## low-density non-crystalline InGaZnO4 (mass density 4.75 g/cm³), In atom (bonded to 4 O; 3.98 Å from the defect) at interstitial H (charge +1; as a hydroxyl; nearest metals Zn at 2.4 Å, Ga at 2.5 Å, Zn at 2.7 Å, Zn at 3.3 Å and Zn at 3.3 Å)
r2SCAN results
remark: such values missed their lab check, which had only other elements; a learned potential made the glass; includes a lasting rearrangement of the glass
¹¹⁵In C_Q: -92 MHz
electric field gradient asymmetry parameter: 0.54